formula  space group  case  functional  remark  result
monoclinic ZrO₂  -  substitutional Mg on the Zr site  DD-RSH-CAM  -  trap level E_t − E_v (2-/0) 2.06 eV; trap depth E_c − E_t (2-/0) 4.23 eV
SiO₂ on the (0001) and (000-1) surfaces of 4H-SiC  -  C atom (bonded to 4 Si at 1.88 Å; 6.4 Å into the 4H-SiC from the interface at the Si face (0001) of 4H-SiC) in a stack  HSE06 ΔSCF  atoms' shifts narrowly missed their lab check; one small model of the interface  C 1s XPS peak shift toward higher binding energy from the average position inside the 4H-SiC -0.03 eV
adlayer of Cp on Si-terminated tetragonal WSi2(112)  -  1.66 nm² cell  rev-vdW-DF2  the surface itself rearranges; at best metastable in rev-vdW-DF2; a forced packing, past saturation  work function at a coverage of 5.4 per nm² 4.18 eV; average Bader charge per adsorbate at a coverage of 5.4 nm⁻² -0.62 e
gaseous HfCl3(NH2)  -  name: amidotrichlorohafnium  ωB97M-V//ωB97X-D3(BJ)  -  contribution of nitrogen 2p atomic orbitals to the molecular orbital that loses an electron on vertical ionization 78 %; contribution of chlorine 3p atomic orbitals to the molecular orbital that loses an electron on vertical ionization 15 %; contribution of hafnium 5d atomic orbitals to the molecular orbital that loses an electron on vertical ionization 6 %; RMS radius of the orbital vacated by vertical ionization 1.6 Å
clean (0001) facet of Co  -  tetrakis(dimethylamido)hafnium adsorbed on a full inhibitor layer of 3-hexyne (bound by hexyne → C6H9* + ½ H2; 3.4 per nm²), less one molecule per cell,, 1.47 nm² cell  transition-state theory on optB88-vdW//r²SCAN+rVV10  not checked against measurements; with estimated vibrations  Arrhenius activation energy of molecular desorption at 250 °C 0.93 eV; log10 of the rate constant for non-dissociative desorption in s⁻¹ at 150 °C 8.0; log10 of the rate constant for non-dissociative desorption in s⁻¹ at 250 °C 10.2; log10 of the rate constant for non-dissociative desorption in s⁻¹ at 350 °C 11.6
Cu  Fm-3m  -  r²SCAN+rVV10  -  change in equilibrium volume relative to rev-vdW-DF2 -3.9 %
atomic Si adsorbed on Si-terminated ZrSi2(021) (axes c < a < b)  -  -  optB88-vdW//rev-vdW-DF2  the same calculation in rev-vdW-DF2 missed its lab check  formation energy with SiH₄(g) and H₂(g) as reference states -0.34 eV
SiO₂(101) (α-cristobalite, single SiOH: 4.9 nm⁻²)  -  Hf atom (in C8H14HfNO; bonded to O, N and 5 C, and to O of the surface) of the adsorbed product of the step O-Hf(C5H5)(NMe2)2* + MeOH → O-Hf(C5H5)(NMe2)(OMe)* + HNMe2 (earlier: HfCp(NMe2)3 binds at O-H and loses NMe2 as HNMe2), coverage 0.61 per nm²  HSE06 ΔSCF on r²SCAN+rVV10 geometries  not checked against measurements; the product may have lower forms; less sure for a transition metal in a compound  Hf 4f7/2 core-level shift relative to Hf bonded to 3 N and 5 C in gas-phase HfCp(NMe2)3 1.12 eV
intermetallic Al₈Mo₃  C2/m  interstitial Al, cell with β = 101°  RPBE + transition-state theory with r²SCAN vibrations  the same calculation in r2SCAN missed its lab check on diffusion in compounds; the barrier is too low for transition-state theory  log10(D_defect,b / cm² s⁻¹) at 300 °C -3.4
wurtzite BeO  P6₃mc  pair made of an O monovacancy and a H interstitial defect, in its lowest form at each charge  HSE  not checked against measurements  charge-state -3 relaxation volume, Fermi level pinned to the valence band edge 15.8 Å3; relaxation volume of the defect with charge -3, electron chemical potential at the CBM -8.2 Å3; rate of change of the formation energy with equibiaxial tensile strain in (001), charge -3, Fermi level at the top of the valence band -367 meV/%; strain derivative of the defect formation energy for uniaxial stress along [100] (tensile strain positive), charge state -3, E_F at the VBM, minimum over defect orientations -187 meV/%; max. dE_f/dε over orientations (uniaxial stress ∥ [100], tensile ε > 0, q = -3, E_F = E_VBM) -71 meV/%
intermetallic PtAl  P2₁3  self-supporting film (orientation (100), thickness 1.46 nm), 12 atomic layers, both faces Al/Pt-terminated and cut 0.92 Å above the next Al/Pt layer, 300 K, current along the less conductive in-plane <100> axis  PBEsol on rescaled r²SCAN geometries  not checked against measurements  ballistic conductance per width G/W at -0.2 eV relative to the Fermi level 4.68 G₀/nm; ballistic conductance per width G/W at -0.1 eV relative to the Fermi level 5.11 G₀/nm; ballistic conductance per width G/W at +0.1 eV relative to the Fermi level 5.09 G₀/nm; ballistic conductance per width G/W at +0.2 eV relative to the Fermi level 6.03 G₀/nm
LaPdO3  Pnma  r2SCAN structure, axes c < a < b  HSE06 + Boltzmann transport with a constant mean free path  not checked against measurements  transverse orbital magnetoresistance ratio averaged over three axes for field times mean free path of 100 T nm 1.3 %; transverse orbital magnetoresistance ratio averaged over three axes for field times mean free path of 1000 T nm 35 %; longitudinal orbital magnetoresistance Δρ/ρ at Bℓ = 100 T nm, averaged over three axes 0.87 %; longitudinal orbital magnetoresistance Δρ/ρ at Bℓ = 1000 T nm, averaged over three axes 13 %